Relaxed structures from a DFT study of an O vacancy near the interface of amorphous HfO2 on amorphous In2O3

They can include metastable forms and reference structures, such as a clean host or a free molecule. Learned potentials proposed many of the starting structures, and made any amorphous part.

A periodic cell (Hf80In104O315), relaxed in HSE06:
499
Lattice="11 11 0 -11 11 0 0 0 26.2338" pbc="T T T"
O -0.128 9.489 0.018
O -0.118 20.495 0.037
Hf -3.283 8.113 0.241
Hf -5.469 5.524 0.335
O -1.482 7.163 0.297
Hf 7.719 8.111 0.254
O -5.21 9.464 0.291
O 5.78 9.455 0.306
O -1.479 18.178 0.322
O -0.002 4.54 0.4
O -0.011 15.524 0.392
Hf -5.433 16.509 0.365
O 3.869 6.454 0.532
O 3.834 17.468 0.536
In 1.792 5.675 0.572
In -1.169 11.225 0.64
In 9.837 11.235 0.643
O 1.037 11.85 0.571
O -9.951 11.856 0.579
In 1.764 16.678 0.628
O -3.262 11.834 0.736
O 7.738 11.839 0.745
O 2.713 3.672 1
O 2.709 14.669 0.996
O -8.256 9.712 1.113
O 2.731 9.71 1.098
In 0.759 2.905 1.43
In -6.761 8.316 1.391
In 4.214 8.309 1.379
In 5.729 11.35 1.406
In -5.272 11.352 1.4
In 0.754 13.889 1.415
O -4.528 7.146 1.621
O 6.511 7.121 1.636
O -7.216 12.29 1.615
O 3.781 12.286 1.61
O -2.362 9.319 1.702
O 8.633 9.332 1.713
O -1.101 1.965 1.92
In -0.276 8.317 1.907
O -1.11 12.958 1.921
In -0.296 19.337 1.928
In -3.061 13.867 2.043
In 7.943 13.861 2.039
O 1.503 7.223 2.06
O -5.424 15.616 2.138
O 5.563 15.629 2.108
O 1.479 18.246 2.093
In -8.898 11.169 2.459
In 2.1 11.166 2.451
O -4.881 13.026 2.63
O 6.115 13.036 2.624
In -6.802 14.085 2.708
In 4.199 14.088 2.695
O 0.998 4.752 2.908
O 0.995 15.762 2.886
O -2.707 4.736 2.955
O -2.7 15.74 2.959
O 0.219 10.15 3.064
O 0.201 21.18 3.085
O 1.352 1.964 3.302
O -5.369 10.233 3.261
O 5.645 10.24 3.271
O 1.346 12.964 3.293
In -4.419 5.914 3.423
O -6.823 7.615 3.378
O 4.184 7.612 3.364
In -3.538 9.238 3.364
In 7.471 9.233 3.382
In -4.409 16.916 3.445
In -0.848 5.328 3.624
In -0.844 16.347 3.628
In 2.346 6.468 3.785
O -0.928 7.431 3.754
In 2.346 17.484 3.801
O -0.949 18.452 3.775
In -0.723 1.465 3.948
In -0.727 12.489 3.95
O 8.242 13.049 4.117
O -2.761 13.063 4.128
O 3.482 4.532 4.173
O 3.483 15.537 4.162
O -3.794 7.573 4.446
O 7.191 7.58 4.478
O -8.352 10.602 4.528
O 2.659 10.597 4.513
In -4.668 11.997 4.584
In 6.339 11.997 4.578
In 1.576 14.635 4.648
In 1.57 3.627 4.665
O -6.64 13.043 4.662
O 4.364 13.047 4.652
O -0.571 3.435 4.792
O -0.561 14.454 4.794
In -6.81 9.098 4.863
In 4.199 9.092 4.854
In 0.777 9.608 5.035
O -3.128 10.48 4.96
O 7.882 10.477 4.977
In 0.767 20.613 5.05
O 2.218 8.065 5.28
O 2.211 19.077 5.305
O -4.583 5.028 5.403
O -4.583 16.024 5.421
In -2.69 3.582 5.576
O 1.279 5.601 5.579
In -2.034 7.52 5.631
In -2.703 14.588 5.582
O 1.274 16.611 5.563
O -0.313 0.489 5.712
O -1.772 5.491 5.677
O -0.315 11.483 5.688
O -1.785 16.498 5.671
In -2.044 18.525 5.665
In -6.215 14.759 5.818
In 4.79 14.763 5.806
In -7.809 11.912 6.149
In 3.197 11.914 6.129
O -5.948 10.722 6.182
O 5.068 10.724 6.18
O 6.693 13.403 6.247
O -4.322 13.403 6.257
O 1.812 2.563 6.429
O 1.813 13.571 6.414
O -0.659 8.916 6.452
O -0.662 19.919 6.475
O -6.388 7.961 6.635
O 4.616 7.957 6.629
In -2.029 10.558 6.676
In 8.977 10.565 6.692
In -0.234 4.981 7.026
In 2.606 6.76 6.982
In -0.246 15.969 7.005
In 2.602 17.764 6.995
In -4.993 6.38 7.132
In 6.002 6.373 7.149
O 4.166 5.251 7.213
O -3.415 7.87 7.157
O 7.57 7.873 7.191
O 4.166 16.255 7.205
O -1.377 14.149 7.446
In 0.328 1.605 7.547
O -1.349 3.152 7.469
In 0.324 12.599 7.519
O -6.806 13.398 7.475
O 4.203 13.394 7.453
O -9.121 10.943 7.642
O 1.884 10.949 7.601
In -5.322 9.385 7.883
In 5.686 9.371 7.88
In -5.024 12.407 7.914
In 5.982 12.397 7.892
O -3.622 10.789 8.081
O 7.388 10.781 8.105
O 1.547 16.047 8.136
O 1.553 5.052 8.165
O -0.937 6.466 8.326
O -0.964 17.455 8.309
O -0.895 11.13 8.383
O 10.115 11.126 8.409
O 1.667 7.726 8.535
In 2.952 14.645 8.534
In 2.958 3.655 8.566
O -3.737 5.176 8.605
In 0.369 9.315 8.589
O -3.752 16.181 8.633
O 1.644 18.715 8.559
In 0.37 20.319 8.607
O -6.306 10.999 9.037
O 4.7 10.989 9.022
In -2.748 7.204 9.067
O -5.058 7.719 9.102
O 5.918 7.709 9.126
In -2.76 18.198 9.103
O 1.492 13.205 9.341
O 1.501 2.205 9.377
In -2.284 3.555 9.374
In -2.321 14.541 9.354
In -8.341 11.39 9.631
In 2.652 11.39 9.596
O -4.422 13.419 9.638
O 6.598 13.397 9.616
In 0.692 6.136 9.725
O -1.454 8.891 9.678
In 0.661 17.093 9.701
O -1.455 19.88 9.701
In -2.394 10.824 10.002
In 8.612 10.829 10.009
O -0.581 15.398 10.012
O -0.552 4.426 10.057
O 4.033 15.249 10.147
O 4.024 4.317 10.169
In -4.984 15.513 10.214
In 6.023 15.488 10.168
O -9.627 9.995 10.44
O 1.347 10.016 10.387
O -1.685 1.84 10.626
O -1.711 12.839 10.603
O 6.644 10.024 10.908
O -4.335 10.055 10.87
In -5.419 11.857 10.916
In 5.572 11.851 10.881
In 0.362 2.919 11.108
In 0.354 13.92 11.07
O -3.097 7.337 11.157
In -5.335 8.032 11.161
In 5.652 8.05 11.186
O -3.122 18.337 11.212
O -3.189 4.269 11.307
O -7.437 7.453 11.259
O -7.394 12.197 11.346
O 3.601 12.192 11.314
O -3.2 15.289 11.334
O 0.515 7.256 11.448
O 3.565 7.554 11.446
O 0.427 18.175 11.438
O 1.656 15.774 11.524
O 1.671 4.781 11.564
O -5.276 5.923 11.694
O 5.71 5.95 11.752
In -1.328 8.27 11.791
In -1.344 19.274 11.822
In 3.649 16.436 11.943
In 1.978 19.602 11.856
In 3.633 5.476 11.986
In 2.015 8.812 11.978
O -1.96 10.315 12.063
O 9.03 10.302 12.058
In -2.7 13.611 12.426
In 8.294 13.612 12.441
O -4.252 12.226 12.545
O 6.747 12.222 12.493
O 0.96 1.599 12.729
In -3.358 5.891 12.708
O 0.956 12.63 12.671
In -3.38 16.871 12.787
O -0.744 3.694 12.889
In 0.208 5.555 12.913
O -0.764 14.681 12.868
In 0.202 16.512 12.929
In 3.039 13.255 13.041
In -7.962 13.267 13.069
O -6.529 14.709 13.107
O 4.45 14.721 13.088
O -5.19 8.703 13.186
O 5.638 8.836 13.241
In -3.796 10.262 13.224
In 7.181 10.296 13.21
O -1.526 6.739 13.35
In -0.451 11.012 13.287
In 10.487 11.001 13.329
O 0.172 20.048 13.286
O -0.025 8.992 13.357
O -1.538 17.767 13.395
O -7.915 9.108 13.533
O -1.724 12.563 13.991
O 9.279 12.571 14.009
O 3.951 17.094 14.138
O 1.643 3.904 14.234
O 3.939 6.047 14.167
O 7.216 14.466 14.183
O -3.751 14.648 14.205
O 1.62 14.917 14.206
In 2.373 10.257 14.394
O -4.297 6.005 14.546
O 3.671 12.005 14.549
Hf 0.132 2.668 14.597
O -7.343 12.029 14.607
Hf 0.159 13.624 14.581
O -4.486 17.24 14.581
O 0.756 6.416 14.745
Hf -6.514 8.091 14.693
O -2.38 9.186 14.741
O 8.74 9.291 14.653
O 0.772 17.432 14.716
Hf 4.827 7.912 14.85
In -8.75 10.455 14.825
Hf -5.632 15.338 14.813
Hf 5.412 15.306 14.784
O 0.513 0.561 15.124
Hf -0.574 8.039 15.119
O 6.917 11.328 15.143
O -4.093 11.357 15.15
O 0.607 11.539 15.056
Hf -0.547 19.041 15.105
Hf 2.411 5.506 15.519
Hf 2.426 16.494 15.501
O 1.254 8.851 15.622
Hf -3.044 13.211 15.576
Hf 7.95 13.188 15.618
O -1.288 14.59 15.644
O -1.309 3.61 15.674
O 3.983 9.664 15.736
O 1.195 19.853 15.706
O 3.621 3.885 15.949
O -4.931 8.361 15.876
O 3.611 14.859 15.916
O 6.35 8.431 15.952
O -7.163 9.768 16.075
Hf 4.93 11.579 16.113
Hf -6.068 11.619 16.193
O -5.083 13.599 16.231
O 5.908 13.57 16.236
O -1.757 17.44 16.25
O -1.779 6.504 16.262
O 3.387 7.169 16.338
O 3.3 18.186 16.306
Hf -3.859 6.831 16.416
Hf 8.094 10.031 16.486
Hf -2.905 10.086 16.487
O -1.829 11.833 16.547
O 0.923 2.457 16.602
O 9.156 11.793 16.582
O 0.917 13.435 16.579
Hf -3.731 17.786 16.559
O -5.283 5.328 16.677
O -5.209 16.329 16.725
O -0.918 9.385 16.885
O -0.979 20.262 16.879
Hf -1.617 4.734 17.293
Hf 2.231 8.516 17.314
Hf 0.136 11.721 17.32
Hf -1.555 15.653 17.291
Hf 0.104 0.796 17.399
O 1.758 5.058 17.377
O 1.748 16.029 17.355
Hf 2.265 19.533 17.373
O -2.966 3.215 17.472
O -4.747 10.708 17.471
O 6.238 10.655 17.46
O -2.939 14.183 17.462
O 3.683 12.073 17.575
O -7.333 12.164 17.628
Hf 2.594 14.104 17.619
Hf 2.592 3.126 17.657
O -3.159 8.37 17.732
O 7.894 8.312 17.841
O -9.513 10.412 17.894
O 1.517 10.371 17.898
Hf -4.723 14.946 18.018
Hf 6.238 14.963 17.981
O 0.669 7.479 18.096
O 0.674 18.466 18.129
O -3.367 5.604 18.236
O -3.284 16.553 18.288
O 4.422 14.356 18.549
O -6.571 14.425 18.565
O -0.381 4.447 18.779
Hf -1.086 8.608 18.802
O -2.512 10.361 18.807
O 8.498 10.364 18.807
O -0.352 15.399 18.791
Hf -1.062 19.584 18.834
O 1.561 12.657 18.914
O -0.903 1.544 19.042
O 1.513 1.678 18.95
O -0.85 12.487 19.016
O 3.234 9.018 19.098
Hf 6.589 9.65 19.121
Hf -4.422 9.657 19.112
O -7.82 9.046 19.181
Hf 2.955 11.117 19.345
Hf 1.221 5.816 19.356
O -5.154 7.828 19.381
O 5.867 7.805 19.367
Hf -8.072 11.146 19.378
Hf 1.229 16.803 19.362
O 2.148 3.887 19.634
O 3.148 6.265 19.594
O 2.166 14.875 19.617
O 3.148 17.285 19.564
O -1.966 7.19 19.897
O -6.023 10.701 19.917
O 4.985 10.659 19.946
O -1.927 18.171 19.947
Hf 0.249 2.92 20.132
Hf 0.29 13.874 20.108
O -4.847 15.445 20.096
O 6.132 15.436 20.071
Hf -3.862 6.373 20.216
O -0.513 9.865 20.256
Hf -3.837 17.381 20.255
O -0.499 20.876 20.269
Hf -2.019 11.563 20.418
Hf 8.97 11.556 20.434
Hf -6.973 7.676 20.511
Hf 4.034 7.685 20.482
Hf -6.889 14.645 20.534
Hf 4.118 14.61 20.518
O 0.484 7.404 20.617
O -3.768 12.773 20.612
O 7.228 12.757 20.617
O 0.51 18.405 20.641
O 3.697 12.649 20.79
O -7.32 12.68 20.789
O -3.797 10.209 21.051
O 7.223 10.2 21.061
O 0.293 4.885 21.172
O -9.06 10.723 21.218
O 1.944 10.706 21.192
O 0.316 15.877 21.167
O -1.386 2.434 21.347
O -2.565 5.103 21.279
O -1.358 13.416 21.322
O -2.55 16.096 21.315
O -5.525 6.645 21.506
O 5.478 6.661 21.503
Hf -5.348 11.742 21.538
Hf 5.66 11.729 21.554
Hf 0.847 9.067 21.726
Hf 0.855 20.066 21.748
Hf -1.098 6.508 21.832
Hf -3.557 14.467 21.847
Hf 7.452 14.46 21.838
Hf -1.068 17.491 21.854
O 1.113 2.447 21.99
O 3.21 4.682 21.986
O -3.193 7.546 22.017
O 2.779 8.058 22.02
O 1.135 13.432 21.976
O 3.229 15.672 21.963
O -3.192 18.54 22.04
O -5.614 13.821 22.15
O 5.396 13.812 22.148
O 2.79 19.054 22.055
O -1.661 11.077 22.375
O 9.342 11.079 22.389
O -0.989 8.483 22.644
O -6.725 10.919 22.742
O 4.275 10.901 22.748
O -0.979 19.476 22.658
Hf 2.509 12.038 22.8
Hf -8.499 12.054 22.814
Hf -2.951 9.524 22.883
Hf 8.061 9.52 22.901
Hf 1.33 4.424 23.003
Hf 1.352 15.412 22.992
O -4.539 4.769 23.182
O 0.682 6.442 23.159
O -4.553 15.774 23.192
O 0.704 17.43 23.166
Hf -0.749 1.744 23.285
Hf -0.741 12.735 23.27
Hf -4.539 6.791 23.384
Hf 6.439 6.801 23.391
O -4.202 11.291 23.52
O 6.794 11.288 23.523
O -2.762 13.744 23.509
O 8.227 13.738 23.51
O -4.85 8.821 23.631
O 6.158 8.826 23.648
Hf -6.568 15.383 23.639
Hf 4.445 15.375 23.62
O 1.139 9.004 23.824
O -10.152 11.564 23.823
O 0.851 11.557 23.81
O -7.985 13.801 23.829
O 3.028 13.787 23.81
O -1.728 6.228 23.921
O -1.704 17.223 23.944
O 1.143 19.997 23.85
O -0.222 3.612 23.993
O 4.531 6.428 23.959
Hf 2.596 7.294 23.995
O -0.207 14.599 23.976
O 4.557 17.417 23.987
Hf 2.606 18.277 24.025
O 2.497 5.206 24.493
O 2.521 16.189 24.473
Hf -5.975 10.284 24.551
Hf 5.024 10.285 24.56
Hf -0.539 7.843 24.696
Hf -0.534 18.84 24.718
O -2.435 8.966 24.801
O 8.576 8.969 24.816
O -7.502 8.912 24.929
O 3.492 8.911 24.916
O -7.839 11.436 24.879
O 3.158 11.434 24.881
O -1.611 12.082 25.015
O 9.383 12.083 25.022
Hf -3.538 12.721 25.1
Hf 7.459 12.729 25.107
In -1.569 4.673 25.306
In -1.564 15.639 25.286
O -4.119 6.545 25.415
O -4.127 17.553 25.415
Hf -9.233 10.123 25.541
Hf 1.759 10.119 25.527
O -6.014 14.895 25.534
O 4.991 14.886 25.522
O 1.251 7.308 25.591
O -5.496 12.114 25.591
O 5.505 12.109 25.596
O 1.248 18.281 25.608
In -7.433 13.243 25.893
In 3.568 13.245 25.884
O -3.103 3.532 26.177
O -3.116 14.533 26.177
